## MgPdO2 (R-3m)
SevenNet-0 (machine-learned potential) results
formation energy: -1.31 eV/atom